DFT results

Tl₂Ta₄O₁₁ (space group #15) by r²SCAN -> magnetic moment 0.00 μB per atom
Pt2TiO6 (space group Pbcn) by r2SCAN+U -> share of the heat-carrying phonons' scattering that is by four-phonon collisions at 300 K by the Boltzmann equation in r2SCAN+U 2.7 %, ratio of the lattice thermal conductivity to the linear expansion at 300 K in r2SCAN+U 4.84 MW/m
BiSc₂O₂ (space group #139) by r²SCAN -> volume 17.1 Å³ per atom
TlCuHfTe₃ (space group #11), temperature: 600, bands: hse06, carriers: electrons, doping: 19 by phonons at Γ and the response to a field (r2SCAN+rVV10) -> static permittivity, as AMSET was given it 26.5, polar phonon's effective energy 12 meV
Cu₂HgO₂ (space group #12) by r2SCAN+U -> density 8.12 g/cm³, energy above competing phases 154 meV/atom
La2NiIrO6 (space group P21/c) by r2SCAN+U -> largest atomic moment 1.66 μB, magnetisation 0.09 T, lead of parallel spins over the best other order -8 meV per magnetic atom
In₃AsS₃ (space group #8) by strained cells' stresses (r2SCAN+rVV10) -> longitudinal modulus, as AMSET was given it 52 GPa
MgW₂C₃ (space group #12) by r²SCAN -> magnetic moment 0.00 μB per atom
Ca6Ti3Ta5N14 (space group P-3m1) by r²SCAN -> density 7.62 g/cm³, energy above competing phases 43 meV/atom, cohesive energy 6.28 eV/atom, states at Fermi level 0.29 per eV per atom
CuGaSb2 (space group Pca21) by r2SCAN+rVV10 -> theoretical band gap 0.00 eV
BaSr₂Hf₆N₉ (space group #162) by r²SCAN -> least plasma energy over polarisations 4.46 eV, ratio of the second-greatest to the greatest of the three principal plasma energies 1, share of sunlight that a flat surface absorbs 49 %, transmittance of daylight through a film 10 nm thick 89 %, plasmonic quality −ε1/ε2 at 633 nm 0.00, reflectance at 633 nm 17 %
Sn₃TeS₆ (space group #5), (102) surface by r2SCAN+rVV10 -> surface energy 0.39 J/m²